Computed values

crystal	space group	method	volume [Å³/atom]
monoclinic Sr2AlSiP	P21/m, monoclinic	r²SCAN+rVV10	28
orthorhombic YPd4Sn	Pbam, orthorhombic	DFT-r2SCAN	18
Cs2LiInF6	Fm-3m	DFT-r2SCAN	16
trigonal ordered K0.5Li0.5BeAs	P-3m1, trigonal	DFT-r2SCAN	19
ZrNb2Ga	Cmcm	DFT-r2SCAN	19
cubic Sr2RhCuZn6	Fm-3m, cubic	DFT-r2SCAN	21
tetragonal K2MoBr6	I4/m, tetragonal	r²SCAN+U+rVV10	30
Ti2MoAl2	C2/m	DFT-r2SCAN	16